With r²SCAN+U, we obtain for Na2UPuBr8 in P2/m a nearest-neighbour bond length d(Pu–Br) of 2.83 angstrom, a nearest-neighbour bond length d(U–Br) of 2.87 angstrom and a nearest-neighbour bond length d(Na–Br) of 2.94 angstrom.
Calculations on C10H18Cu3N4O16P4 in P-1 with r²SCAN+rVV10 yield a nearest-neighbour bond length d(Cu–O) of 1.92 angstrom.
Calculations on hexagonal K$_{3}$RaBr$_{4}$ in No. 194 with r²SCAN+rVV10 yield a nearest-neighbour bond length d(K–Br) of 3.26 angstrom and a nearest-neighbour bond length d(Ra–Br) of 3.52 angstrom.
Calculations on tetragonal Ca$_{2}$LaCu$_{2}$ in No. 127 with r²SCAN yield a nearest-neighbour spacing d(Cu–Cu) of 2.43 angstrom, a nearest-neighbour bond length d(La–Cu) of 3.05 angstrom and a nearest-neighbour bond length d(Ca–Cu) of 3.15 angstrom.
With r²SCAN, we obtain for trigonal LaScPt$_{2}$Si$_{2}$ in No. 164 a nearest-neighbour bond length d(Pt–Si) of 2.48 angstrom, a nearest-neighbour bond length d(Sc–Pt) of 2.84 angstrom and a nearest-neighbour bond length d(La–Si) of 3.29 angstrom.
Calculations on TlBe2PuF8 in R-3 with r²SCAN yield a nearest-neighbour bond length d(Be–F) of 1.48 angstrom, a nearest-neighbour bond length d(Pu–F) of 2.31 angstrom and a nearest-neighbour bond length d(Tl–F) of 2.94 angstrom.
Calculations on monoclinic AgCrZrS$_{4}$ in No. 10 with r²SCAN yield a nearest-neighbour bond length d(Cr–S) of 2.44 angstrom, a nearest-neighbour bond length d(Zr–S) of 2.54 angstrom and a nearest-neighbour bond length d(Ag–S) of 2.59 angstrom.
With r²SCAN, we obtain for Ca2CuIn3 in Cm a nearest-neighbour bond length d(Cu–In) of 2.66 angstrom and a nearest-neighbour bond length d(Ca–In) of 3.24 angstrom.